DFT results

[PET-OMat-S (machine-learned potential)] ordered AlSb0.75As0.25 (Pm-3m, #221) (remark: doubtful: the cell and its end members may not have kept one structure): energy of mixing ΔE_mix (reference states: AlAs and AlSb, both in space group Fm-3m) = 40.11 meV per atom
[DFT-r2SCAN] ordered AlSb0.25As0.75 (Pm-3m, #221) (remark: doubtful: the cell and its end members may not have kept one structure): energy of mixing ΔE_mix (reference states: AlAs and AlSb, both in space group Fm-3m) = 59.39 meV per atom